Simulation summary

When P4ON6 (space group Pnnm) is calculated with DFT-r2SCAN, the net magnetic moment is 0.00 μB per atom.